Formula & Functional & Lowest optical-branch frequency at the BZ center (negative for an imaginary mode) [1/cm] \\
\hline
epsilon-TiO & GFN1-xTB (tight binding) & 179.5 \\